Calculated properties

When an O atom (bonded to 2 Ga and 2 Zn; 3.72 Å from the defect) at an O vacancy holding two H (charge +2; as one H on metal and a hydroxyl; the missing O was bonded to 2 Ga and 1 Zn; nearest metals Zn at 1.7 Å, Ga at 1.8 Å, Ga at 3.1 Å, Ga at 3.3 Å and Ga at 3.3 Å) in a-Ga-Zn-O (cation ratio Ga:Zn = 2:1) is calculated with HSE06 on r2SCAN geometries (remark: such values missed their lab check; a learned potential made the glass; includes a lasting rearrangement of the glass), the ¹⁷O quadrupolar coupling constant C_Q is 3.53 MHz. We ran rev-vdW-DF2 on Al(acac)(CH3)2(ads) on Mo(111) (acac: acetylacetonate) (remark: this method missed its lab check) and found that its adsorption energy (negative values indicate binding) is -3.43 eV and its ΔEf [Al(s), CH4(g), H2O(g), H2(g) reference] is 1.25 eV. We ran transition-state theory with Eckart tunneling on PBE0-D3(BJ)//ωB97X-D3(BJ) on the gas-phase protolysis MoCl4 + HBr → MoBrCl3 + HCl (remark: the same calculation in ωB97M-V missed its lab check on rates) and found that its log10 k_HPL at 100 °C (k in cm³/molecule/s) is -19.7, its log10 k_HPL at 200 °C (k in cm³/molecule/s) is -18.2, its log10 k_HPL at 300 °C (k in cm³/molecule/s) is -17.1 and its log10 k_HPL at 400 °C (k in cm³/molecule/s) is -16.4. We ran RPBE on r2SCAN geometries on Pd diffusing by the vacancy mechanism in TaC (Fm-3m) (C sublattice, paired with V_C, rich limits at the elemental references or the onset of spontaneous vacancy formation, other compounds not considered) (remark: the same calculation in r2SCAN missed its lab check; diffusion in real samples may be far faster) and found that its activation energy of diffusion with equilibrium vacancies, Ta-rich is 2.93 eV and its activation energy of diffusion with equilibrium vacancies, C-rich is 3.35 eV. When the reaction Ni(iPr-amd)* → Ni(CH3CH(CH2)NC(CH3)NCH(CH3)CH3)* + H* on Ni/Si-terminated NiSi(010) (axes b < a < c) (iPr-amd: N,N'-diisopropylacetamidinate) is calculated with rev-vdW-DF2 (remark: the barrier may be too low, as DFT didn't follow the whole path), the stretched C-H bond length in the TS geometry (bond breaking) is 1.74 angstrom, the magnitude of the imaginary frequency at the transition state in the rigid-slab approximation is 699 cm-1, the transition-state net Bader charge of the adsorbate is -1.08 e and the zero-point energy contribution to the forward activation barrier is -0.15 eV. When a free-standing (101) slab of polar orthorhombic (Pca21) HfO2 with 5 cation layers (bulk P ∥ c, clean slab) is calculated with r2SCAN+rVV10 (remark: not checked against measurements; includes the effect of the field from its faces' net charge; it may have no barrier to the lower form; only metastable), the excess normal force per unit width per face along the 5.01 Å cell edge (positive in tension) is -1.83 N/m, the excess stress per surface transverse to the 5.01 Å cell edge (positive values tensile) is 4.13 N/m and the absolute excess shear stress per surface along the 5.01 Å lattice vector is 0.05 N/m. When an interstitial N2 molecule in amorphous In-Ga-Zn oxide (In:Ga:Zn = 5:1:6) (at a site beside a void where it rests at charge 0 as an N2 molecule, with N bonded to Zn at 2.49 Å, and N bonded to no metal, Fermi level at the conduction band minimum, against N2 gas) is calculated with HSE06 (remark: a learned potential made the glass; not checked against measurements; without dispersion; one site in one model), the E_f (q = 0) is 0.91 eV. We ran r²SCAN on an O atom (bonded to 1 In and 3 Zn; to 1 In and 4 Zn without the defect; 2.74 Å from the defect) at an O vacancy with one H 2.8 Å away (charge -1; as H on metal; the missing O was bonded to 2 In, 1 Ga and 1 Zn; the metals nearest to the vacant site are In at 1.5 Å, In at 2.1 Å, Zn at 2.2 Å, Ga at 2.2 Å and Ga at 3.4 Å) in amorphous In-Ga-Zn oxide (In:Ga:Zn = 3:1:2) (remark: not checked against measurements; a learned potential made the glass; metals trap two of the electrons, and in HSE06 such forms are almost never as stable as charge +1; without the cell's charged background, about 0.2 eV higher per unit of positive charge; with the core hole its sign may differ) and found that its initial-state ΔBE(O 1s) vs. the O mean in the defect-free film is -0.30 eV and its change in the atom's initial-state O 1s binding energy on introducing the defect is -0.16 eV. When [Ru(C2H6O7P2)(H2O)4]⁰(aq) (octahedral, singlet, ligand bound by 2 phosphoryl O, protonated at alcohol O and phosphoryl O ×2; ligand, in any protonation state: 1-hydroxyethane-1,1-diphosphonate) is calculated with ωB97M-V/SMD//B3LYP-D4 with no outer waters, the E(HOMO) is -7.872 eV, the LUMO energy level (E_LUMO, potentially a diffuse state) is 0.601 eV, the continuum solvation free energy ΔG_solv is -191.9 kJ/mol and the electric dipole moment is 12.32 D. When an interstitial H atom (H_i) in theta-Al2O3 (charge +1, Cs symmetry, local vibrational mode: the highest of 2, mainly a stretch of O-H) is calculated with PBEsol at r2SCAN's lattice, the harmonic vibrational frequency is 3382 cm-1. We ran r2SCAN molecular dynamics on one impact of a neutral 25 eV Ar atom on amorphous SiO2 carrying 2.1 Me3SiO and 2.1 OH per square nanometre (normal incidence aimed 1.65 Å from H and 0.92 Å from O, these being 1.5 Å above and 1.2 Å below the top respectively, slab at 0 K) (remark: the total energy wasn't well conserved; one trajectory, not a mean; a learned potential made the glass) and found that its final kinetic energy of the remaining atoms after 357 fs is 8.91 eV, its final potential energy gain after 357 fs is 11.09 eV and its energy lost to the surrounding solid (modeled as damping) by the end of the simulation at 357 fs is 6.32 eV. When an unsupported (0001) film of hexagonal (P-3m1) La2O3, 6 cation layers thick (hkl for a, b, c = 3.9, 3.9, 6.1 Å, (2×2) lateral supercell, no adsorbates, 1 Al_La in each 53 Å² surface cell, dopants mid-film) is calculated with r2SCAN+rVV10 (remark: not checked against measurements; the k-mesh can miss a band edge), the ionization energy (IE) on the side with the higher vacuum energy is 5.64 eV, the ionization potential (IP) at the face with the lower vacuum level is 5.09 eV, the electron affinity Eea of the termination with the higher vacuum energy is 1.72 eV, the EA (lower-vacuum-level face) is 1.17 eV and the calculated electronic band gap (counting any surface states) is 3.92 eV. When Si on C's site next to vanadium (V, which isn't a vacancy) on Si's site in 4H-SiC (P63mc) (4H polytype, charge +2, spin 1/2, on the hexagonal site of C and the hexagonal site of Si, about Cs symmetry, nucleus: C with 4 Si at 1.84 to 1.89 Å, 3.68 Å from the atom with the most spin, mean of 2 alike) is calculated with HSE06, the A(¹³C) principal value (smallest in magnitude) is 2.90 MHz, the A(¹³C) principal value (second largest in magnitude) is 3.21 MHz, the largest-magnitude principal value of the ¹³C hyperfine tensor is 5.41 MHz and the core polarisation term of the ¹³C isotropic HFCC is -0.23 MHz. We ran CCSD(T) with measured sublimation enthalpies and rev-vdW-DF2's formation energy of the solid on the reaction RuCp2(g) + 17/7 Al(CH3)3(g) → RuAl(s) + 10/7 Al(CH3)2Cp(g) + CpH(g) + 1/2 H2(g) + 16/7 CH4(g) and found that its heat of reaction at 298 K (ΔH) is -1.42 eV. When a C self-interstitial (C_i) in C (Fd-3m) (charge +1, D2 but nearly D2d symmetry, local vibrational mode: the highest of 2, mainly a stretch of C-C) is calculated with PBEsol at r2SCAN's lattice, the harmonic vibrational frequency is 1861 cm-1. When a Zn atom (neighbours O at 1.89, 1.90, 1.91 and 2.26 Å; nearest metal Zn at 2.89 Å; 2.17 Å from the defect) at interstitial H (charge +1; as a hydroxyl; nearest metals Zn at 2.2 Å, Zn at 2.4 Å, Zn at 2.4 Å, Zn at 2.7 Å and In at 2.7 Å) in a-In-Zn-O (cation ratio In:Zn = 1:5) is calculated with HSE06 on r2SCAN geometries (remark: such values missed their lab check; a learned potential made the glass; includes a lasting rearrangement of the glass), the electric quadrupole interaction constant C_Q(⁶⁷Zn) is 38.4 MHz and the EFG tensor asymmetry is 0.45. We ran r2SCAN ΔSCF on r2SCAN+rVV10 geometries on a Cl atom (bonded to Zr, and to Cu of the surface; one of 4 alike) of intact adsorbed ZrCl4 on pristine Cu(100) (surface concentration Γ = 0.99 nm⁻²) (remark: not checked against measurements) and found that its ΔBE(Cl 2p3/2) vs. Cl bonded to Zr in ZrCl4(g) (adsorbate-free surface work function Φ added) is -2.78 eV, its Cl 2p3/2 BE shift, initial-state part (adsorbate-free surface WF added, reference: Cl bonded to Zr in gas-phase ZrCl4) is -0.36 eV and its Cl 2p3/2 BE shift due to final-state effects, referenced to Cl bound to Zr in ZrCl4 vapor (WF of the adsorbate-free surface added to the BE) is -2.42 eV. When dissolved K in HfN (Fm-3m) (rich limits set by the pure elements or spontaneous vacancies, ignoring other compounds) is calculated with optB86b-vdW on r2SCAN geometries (remark: the same calculation in r2SCAN missed its lab check), the equilibrium activation energy Q for diffusion via Hf vacancies in the Hf-rich limit, measured from its lowest-energy site is 6.10 eV and the equilibrium Ea for Hf-vacancy-assisted diffusion from the ground-state site, N-rich is 4.44 eV. We ran r²SCAN on interstitial Ar in BN (F-43m) (in the lowest form on its migration path) (remark: a rival form or path lies close; not checked against measurements) and found that its relaxation volume ΔV_rel of the 0 charge state is 19.8 Å3. We ran RPBE//r2SCAN+rVV10 on the reaction NH2N(CH3)2(g) → NH2* + N(CH3)2* (dissociative adsorption; NH2 goes to the Al rest atom and N(CH3)2 to the Al adatom) at an adatom and the nearest rest atom (bare Al and bare Al) on Al-adatom (2 × 2) structure of the clean AlN(0001) surface (cell area 1.00 nm²) (remark: not checked against measurements) and found that its pre-reaction adsorption energy (negative = energetically favorable) is -0.71 eV and its energy of reaction from isolated reactants to product is -3.81 eV. We ran rev-vdW-DF2 on the elementary step CH3NH2* → CH2NH2* + H* on the Al/Cu-terminated η2-CuAl(001) surface, with cell axes ordered b < c < a and found that its stretched C-H bond length in the TS geometry (bond breaking) is 1.53 angstrom, its magnitude of the imaginary frequency at the transition state in the rigid-slab approximation is 1256 cm-1, its transition-state net Bader charge of the adsorbate is -0.63 e and its zero-point energy contribution to the forward activation barrier is -0.19 eV. When the reaction Si-O + CH3OH → Si-OCH3 + H-O of one molecule with one Si-O bond in H-free a-SiO_xC_y with 9 at.% C (cell composition Si42C10O64) (one bond selected for low ETS, r = 1.67 Å, CN(attacked Si) = 4 O, CN(leaving O) = 2 Si, θ(Si–O–Si) = 133°) is calculated with r2SCAN on r2SCAN+rVV10 geometries (remark: barely checked against measurements; the glass is a bond-switching model; other bonds change too; probably about 0.2 eV too low, to judge by coupled cluster on molecules; includes the molecule's move from another atom, where it may react more easily), the ΔE‡ relative to the molecule's lowest minimum beside the bond is 0.54 eV. When the P-F pair (P_N–F_N) in GaN (charge +1, spin 1/2, about C1 symmetry, nucleus: Ga with 4 N at 1.94 to 1.95 Å, 3.14 Å from the atom with the most spin) is calculated with r2SCAN on HSE06 geometries (remark: this charge is never the stable one; the isotropic part lacks core polarization; in a test radical the isotropic part was over 25% off the all-electron value), the A_iso(⁶⁹Ga) is 54.7 MHz and the dipolar hyperfine coupling T(⁶⁹Ga) (A∥ = A_iso + 2T) is 3.36 MHz. We ran rev-vdW-DF2 on the band of the symmetric N-H stretch of hydrogen-bonded NH2 bonded to Si (one mode per cell) at the reacting site after the step N-H* + HfCl4 → N-HfCl3* + HCl on β-Si3N4(10-10) with 4.5 NH2/nm² and 4.5 NH/nm² (1.3 nm² surface cell) (remark: such values missed their lab check in r2SCAN+rVV10; the product may have lower forms) and found that its harmonic frequency is 3342 cm-1. We ran transition-state theory on HSE06-D3(BJ)//r2SCAN+rVV10 on the reaction In(CH3)3(g) → In(CH3)2* + CH3* (dissociative adsorption; In(CH3)2 goes to the Ge rest atom and CH3 to the Ge adatom) at an adatom and the nearest rest atom (bare Ge and bare Ge) on clean Ge(111)-2x2, adatom model (1.66 nm² supercell) (remark: r2SCAN+rVV10 missed its lab check on barriers) and found that its log₁₀ of the first-order rate constant for reaction from the adsorbed state, in s⁻¹, at 300 °C is 11.1, its log₁₀ of the first-order rate constant for reaction from the adsorbed state, in s⁻¹, at 400 °C is 11.3 and its log₁₀ of the first-order rate constant for reaction from the adsorbed state, in s⁻¹, at 500 °C is 11.5. When Ir(CH2CHCH2)3(a) → Ir(CH2CHCH2)2(a) + CH2CHCH2(a) on Ir(111) precovered with 5.6 × 10¹⁴ NH/cm² (supercell area of 1.61 nm²) is calculated with r2SCAN+rVV10//rev-vdW-DF2 (remark: the same calculation in rev-vdW-DF2 missed its lab check on clean surfaces' barriers; the layer has a lower arrangement that the search missed; the search may have missed a lower arrangement of the layer; any barrier to entering the layer is left out; no saddle, and the path may rise further), the maximum energy along the proposed reaction path, relative to the gas-phase reactant is -0.40 eV. We ran PBE0-D3(BJ)/SMD//B3LYP-D4 with no outer waters on the aqueous conversion of [In(C3H4N2)2(OH)(H2O)3]²⁺ (octahedral, singlet, ligand bound by 2 ring N, protonated at ring N ×2) to [In(C3H4N2)2(OH)(H2O)2]²⁺ (trigonal bipyramidal, singlet, ligand bound by 2 ring N, protonated at ring N ×2) (balanced by liquid water; ligand, in any protonation state: imidazole) (remark: not checked against measurements) and found that its standard-state Gibbs free energy change (25 °C) is 9.7 kJ/mol. When CdTe (F-43m) ((111)[-1-12] shear loading, all other σij = 0) is calculated with r²SCAN, the relative change in shear-plane spacing at 1.4% shear strain is 0.0 %, the relative change in shear-plane spacing at 3.5% shear strain is 0.0 %, the relative change in shear-plane spacing at 7% shear strain is 0.0 %, the relative change in shear-plane spacing at 10.5% shear strain is 0.1 %, the relative change in shear-plane spacing at 14% shear strain is 0.3 % and the relative change in shear-plane spacing at 17.5% shear strain is 0.5 %. We ran binary-encounter-Bethe (BEB) theory on G0W0 levels//ωB97X-D3(BJ) on gaseous CH2C≡CH (name: propargyl radical) (remark: not checked against measurements) and found that its electron-impact ionisation rate coefficient for Maxwellian electrons at kT = 2 eV is 2.4e-16 m³/s, its electron-impact ionisation rate coefficient for Maxwellian electrons at kT = 3 eV is 1.8e-15 m³/s, its electron-impact ionisation rate coefficient for Maxwellian electrons at kT = 5 eV is 1e-14 m³/s and its electron-impact ionisation rate coefficient for Maxwellian electrons at kT = 10 eV is 5.1e-14 m³/s. When scission of chemisorbed Ni(CH2CHCH) into adsorbed Ni and adsorbed CH2CHCH on Al-terminated NiAl(100) is calculated with harmonic transition-state theory on optB88-vdW//rev-vdW-DF2 (remark: the same calculation in rev-vdW-DF2 missed its lab check on barriers), the lg(k_fwd/s⁻¹) at 200 °C is 9.4, the lg(k_fwd/s⁻¹) at 300 °C is 10.0, the lg(k_fwd/s⁻¹) at 400 °C is 10.5 and the log10 of the reverse reaction rate per site in s⁻¹ at unit coverages and 300 °C is 8.6. When vanadium (V, which isn't a vacancy) on Hf's site in HfSiO4 (I41/amd) (net spin 0 μB at charge +1 and 1 μB at charge 0) is calculated with r2SCAN + one-dimensional multiphonon theory with HSE06 coupling (remark: such values missed their lab check badly, and real capture can be far faster), the direct MPE hole capture cross section at 300 K (initial charge 0) is 1.1e-16 cm². When the reaction Ni* + Cl* + HNMe2(g) → Ni(NMe2)* + HCl(g) at the added Ni atom (originally bonded to 4 Cl) on NiCl2(10-14) surface with one added formula unit of NiCl2 (1.44 nm² supercell) is calculated with HSE06-D3(BJ)//r2SCAN+rVV10 (remark: not checked against measurements), the reaction energy of ligand uptake is 0.46 eV.